Computed values

## post-reaction complex of the ligand exchange Al(CH₃)₂Cl + SnCl₄ → Al(CH₃)Cl₂ + Sn(CH₃)Cl₃ in the gas phase, singlet
ωB97X-D3(BJ) results
Sn–C separation for the bond created by the reaction: 2.09 Å
Mayer bond order (MBO) of the Sn–C bond created during the reaction: 1.11

## reaction Hf(CH3O)(MeCp)2(CH3)* → Hf(CH3O)(MeCp)2(CH2)* + H* on Hf/N-terminated HfN(100)
harmonic transition-state theory on rev-vdW-DF2 results
remark: this method missed its lab check on barriers
log10 k_fwd (s⁻¹) at 200 °C: 2.5
log10 k_fwd (s⁻¹) at 300 °C: 4.3
log10 k_fwd (s⁻¹) at 400 °C: 5.6
base-10 logarithm of the per-site reverse rate constant in s⁻¹ at 300 °C and unit coverages: 5.8
log₁₀ of the surface reaction probability per collision from the gas phase at 300 °C: 0.0

## gas-phase abstraction Co(Me-amd)2 + H → Co(CH3NC(CH2)NCH3)(Me-amd) + H2, Me-amd: N,N'-dimethylacetamidinate
ωB97X-D3(BJ) results
C–H bond distance (reacting bond, first reactant): 1.10 Å
MBO(C–H) for the reacting bond in the first reactant: 0.94
Hirshfeld atomic charge on cobalt in reactant 1: 0.37 e
first-reactant Hirshfeld net charge on the reacting C: -0.11 e

## hydroxylated α-Al₂O₃(0001) with a bridging OH density of 15.3 nm⁻², band of the symmetric C-H stretch of CH3 bonded to O (2 modes per cell) at the reacting site after the step O-H* + SiPh(OMe)3 → O-SiPh(OMe)2* + MeOH, 1.4 nm² cell
DFT-PBEsol results
remark: the product may have lower forms
average bond length for the stretching mode: 1.105 Å

## gas-phase ligand-exchange TS for SiH₂I₂ + SiH(CH₃)₃ → SiH₃I + SiI(CH₃)₃, singlet path
ωB97X-D3(BJ) results
length of the breaking Si–I bond: 2.85 Å
Mayer bond order for the Si-I bond being cleaved: 0.53
length of the breaking Si–H bond: 1.76 Å
Mayer bond order for the Si-H bond being cleaved: 0.32
r_Si–H (forming bond): 1.52 Å
Mayer bond order (MBO) of the Si–H bond being formed: 0.59

## diamond cubic Si, substitutional Pt neighboring substitutional Sn, in its lowest form at each charge
hybrid DFT (HSE06) results
change in defect formation energy at -1.5% volumetric strain under hydrostatic deformation, charge state +1, Fermi level at the VBM: 96 meV
change in defect formation energy at +1.5% volumetric strain under hydrostatic deformation, charge state +1, Fermi level at the VBM: -94 meV
strain-induced change in formation energy of the defect in charge state +1 with the Fermi level at the valence band maximum, most favourable orientation, (001) biaxial strain of -2%: 124 meV
strain-induced change in formation energy of the defect in charge state +1 with the Fermi level at the valence band maximum, most favourable orientation, (001) biaxial strain of +2%: -88 meV
change in defect formation energy at -1% strain under uniaxial stress along [110] for charge state +1, most favorable orientation, Fermi level at the VBM: 76 meV
change in defect formation energy at +1% strain under uniaxial stress along [110] for charge state +1, most favorable orientation, Fermi level at the VBM: -69 meV

## gas-phase ligand-exchange TS for Sn(CH₃)₄ + SiH₂Cl₂ → Sn(CH₃)₃Cl + SiH₂ClCH₃, singlet path
ωB97X-D3(BJ) results
length of the breaking Sn–C bond: 2.34 Å
Mayer bond order for the Sn-C bond being cleaved: 0.50
length of the breaking Si–Cl bond: 2.24 Å
Mayer bond order for the Si-Cl bond being cleaved: 0.85
r_Sn–Cl (forming bond): 3.42 Å
Mayer bond order (MBO) of the Sn–Cl bond being formed: 0.09

## aqueous conversion of [La(NH2OH)(OH)(H2O)6]²⁺ (square antiprismatic, singlet, ligand bound by 1 amine N, protonated at O on N) to [La(NH2O)(H2O)6]²⁺ (dodecahedral, singlet, ligand bound by 1 O on N and 1 amine N), balanced by liquid water; ligand, in any protonation state: hydroxylamine
PBE0-D3(BJ)/SMD//B3LYP-D4 with no outer waters results
remark: not checked against measurements
standard Gibbs free energy change at 25 °C: -4.4 kJ/mol

## gas-phase dissociative ionization e⁻ + GaH(NMe2) → GaH + NMe2⁺ (rearranged) + 2 e⁻
PBE0-D3(BJ)//ωB97X-D3(BJ) results
remark: not checked against measurements
minimum energy thermochemically required for the reaction at 0 K: 7.51 eV

## V monomer on Cu(100)
transition-state theory on PBEsol with r2SCAN+rVV10's prefactor results
remark: the same calculation in r2SCAN+rVV10 missed its lab check on barriers
single-path hopping rate in the most favorable direction at 25 °C: 3600 s⁻¹
single-path hopping rate in the most favorable direction at 100 °C: 230000 s⁻¹
single-path hopping rate in the most favorable direction at 250 °C: 2.6e+07 s⁻¹
single-path hopping rate in the most favorable direction at 400 °C: 3.5e+08 s⁻¹

## isolated Ag adatom on Ta(110) under 3% biaxial compressive strain
RPBE results
remark: the same calculation in r2SCAN+rVV10 missed its lab check on metal adatoms
E_ads (vs. isolated atom, negative = bound): -2.641 eV

## amorphous InGaO_x (In/Ga = 2/1), In atom (neighbours O at 2.14, 2.14, 2.19, 2.20 and 2.39 Å; H at 1.78 Å; nearest metal In at 2.97 Å; 1.78 Å from the defect) at interstitial H (charge -1; as H on metal; nearest metals In at 1.8 Å, In at 1.9 Å, In at 2.9 Å, In at 3.0 Å and Ga at 3.7 Å)
LAK on r2SCAN geometries results
remark: such values missed their lab check, which had only other elements; a learned potential made the glass; usually not the lowest form at this charge
QCC C_Q for In-115: -90 MHz
asymmetry parameter η of the electric field gradient tensor: 0.51

## ferroelectric orthorhombic HfO₂, substitutional La on the Hf site neighboring substitutional Ta on the Hf site, charge -1, spin 1/2, about C1 symmetry, nucleus: O with 1 Ta at 2.13 Å and 3 Hf at 2.14 to 2.23 Å, 2.13 Å from the atom with the most spin
DD-PBE0 on HSE06 geometries results
remark: the electron may be partly the host's own
isotropic hyperfine parameter a for ¹⁷O: -1.27 MHz
anisotropic ¹⁷O hyperfine coupling constant b (A∥ = a + 2b): -3.81 MHz
eQV_zz/h at the ¹⁷O nucleus: -1.41 MHz
Voronoi spin population of the atom: 0.035 electrons

## (1̄11)-oriented monoclinic ZrO₂ after surface hydroxylation (4.5 × 10¹⁴ OH/cm² in bridging sites), C atom (bonded to N and 3 C; one of 2 alike) of intact adsorbed SiH2(NHtBu)2, coverage 0.75 per nm²
r2SCAN ΔSCF on r2SCAN+rVV10 geometries results
remark: its lab check passed, but had no case like this; a bond of the surface opens
C 1s binding energy (referenced to the vacuum level of the adsorbate-free surface, calibrated to one measured line): 290.62 eV

## ordered Hf₀.₅Zr₀.₅O₂ (space group #7), substitutional F on the O site neighboring substitutional Y on the Hf site, polar orthorhombic phase, Hf and Zr in alternate (001) planes, charge -2, on the O site with 2 Zr at 2.04 to 2.16 Å and 1 Hf at 2.13 Å
DFT (r2SCAN) results
remark: such values missed their lab check
initial-state O 1s core-level binding energy shift relative to the pristine crystal for an atom 3.2 Å from the defect center (higher value of 2 inequivalent site types at that distance): -0.14 eV
initial-state shift in O 1s core-electron binding energy (ΔCEBE) from its perfect-crystal value, for a single atom 3.3 Å from the defect center: -0.36 eV
initial-state shift in O 1s core-electron binding energy (ΔCEBE) from its perfect-crystal value, for a single atom 3.4 Å from the defect center: -0.31 eV
initial-state shift in O 1s core-electron binding energy (ΔCEBE) from its perfect-crystal value, for a single atom 3.5 Å from the defect center: -0.18 eV
initial-state shift in O 1s core-electron binding energy (ΔCEBE) from its perfect-crystal value, for a single atom 3.7 Å from the defect center: -0.24 eV
initial-state shift in O 1s core-electron binding energy (ΔCEBE) from its perfect-crystal value, for a single atom 3.8 Å from the defect center: 0.03 eV

## MgZnO₂ (Pmc21) with 12.5% of the Mg sites occupied by W (2.6×10²¹ cm⁻³), ordered alloy, periodic array of neutral dopants, at the undoped r2SCAN lattice, no spin-orbit coupling
HSE06 on r2SCAN geometries results
remark: not checked against measurements; the host is distorted throughout the cell
dopant-induced shift ΔE of the lowest-lying sublevel of the minority-spin valence-band edge: -0.518 eV
minority-spin spectral weight of the lowest level of the split valence band edge: 10 %
ΔE_VBM (doped − undoped, 2nd-lowest sublevel, minority spin): -0.353 eV
host VBM character of the second-lowest VBM-derived minority-spin level: 16 %
doping-induced shift of the third-lowest split valence-band-edge level in the minority-spin channel: 0.072 eV
spectral weight of the 3rd-lowest sublevel of the split valence band maximum, minority-spin channel: 43 %